According to PBEsol, a GeSi₃(001) slab (P2/m) (20.1 Å film, hydrogen-capped) has a conduction band minimum below the vacuum level of 3.85 eV.
At the HSE06 level, the (001) surface of KF (potassium fluoride) (Fm-3m) (16.0 Å film) shows a conduction band minimum below the vacuum level of 0.82 eV.